Simulation summary

- C6H6BFO2 (P21/c), +1% biaxial strain in the (010) plane: r²SCAN electron band mass 3.04 m_e
- Sc3Ti3P2As3Sb (Cm, No. 8), constrained to the Y3Sc3P2As3Sb lattice: rev-vdW-DF2 density of states within about 0.4 eV of the Fermi energy 0.590 states/eV per atom
- ThCu2As2 (P-3m1, No. 164): GGA-PBEsol E_form -0.64 eV per atom
- ordered Cd0.6Zn0.4Se0.6Te0.4 (R3m, No. 160), at 4 GPa: HSE density of states within about 0.2 eV of the Fermi energy 0.126 states/eV per atom